Calculated properties

According to r²SCAN+rVV10, PbS(110) (Fm-3m)/InGaAs2(100) (P-4m2) [zincblende (110)], coincidence cell 2 has a work of separation W_sep of 1.02 J m-2, a minimum distance across the interface d_min of 2.56 Å and an interface dipole (ID) of -0.602 eV.

At the r²SCAN+rVV10 level, Pnnm CrB4(001) on P63/mmc Ru(0001) shows a work of separation W_sep of 5.53 J m-2, a minimum distance across the interface d_min of 2.17 Å and a work function difference (film minus the substrate) of -0.262 eV.

At the r²SCAN+rVV10 level, CoPt(101) (P4/mmm)/TiSi2(001) (Fddd) shows a work of separation W_sep of 4.47 J m-2, a minimum distance across the interface d_min of 2.38 Å and a work function difference (film minus the substrate) of 1.35 eV.

According to r²SCAN+rVV10, LaMg3(100) (Fm-3m)/SrMoO4(001) (I4_1/a) (remark: this method failed a lab check: work of separation) has a work of separation W_sep of 1.05 J m-2.

At the r²SCAN+rVV10 level, P4/mbm V3B2(201) on Fm-3m Fe3Si(110) shows a work of separation W_sep of 5.24 J m-2, a minimum distance across the interface d_min of 2.03 Å and a work function difference (film minus the substrate) of -0.244 eV.

According to r²SCAN+rVV10, In(001) (I4/mmm)/Co(100) (Fm-3m), coincidence cell 2 has a work of separation W_sep of 2.29 J m-2, a minimum distance across the interface d_min of 2.58 Å and a work function difference (film minus the substrate) of -0.427 eV.

At the r²SCAN+rVV10 level, MgO(100) (Fm-3m)/Cs2O(10-14) (R-3m), coincidence cell 3 shows a work of separation W_sep of 0.595 J m-2, a minimum distance across the interface d_min of 2.07 Å and an interface dipole (ID) of 2.46 eV.

According to r²SCAN+rVV10, Li2CN2(101) (I4/mmm)/MgMoO4(010) (C2/m) has a work of separation W_sep of 0.373 J m-2, a minimum distance across the interface d_min of 1.91 Å and an interface dipole (ID) of -0.557 eV.

According to r²SCAN+rVV10, IrSi(101) (Pnma)/Ba2ZrO4(001) (I4/mmm) (remark: this method failed a lab check: work of separation) has a work of separation W_sep of 1.52 J m-2.

According to r²SCAN+rVV10, R-3m AgScO2(0001) on R-3m Sb2Te3(0001) has a work of separation W_sep of 0.987 J m-2, a minimum distance across the interface d_min of 2.72 Å and an interface dipole (ID) of -0.268 eV.

According to r²SCAN+rVV10, ZrNi3(0001) (P6_3/mmc)/CrB4(001) (Pnnm) has a work of separation W_sep of 5.07 J m-2, a minimum distance across the interface d_min of 2.10 Å and a work function difference (film minus the substrate) of -0.166 eV.

At the r²SCAN+rVV10 level, SrN6(113) (Fddd)/GaSb(110) (F-43m) shows a work of separation W_sep of 0.370 J m-2, a minimum distance across the interface d_min of 2.16 Å and an interface dipole (ID) of -0.749 eV.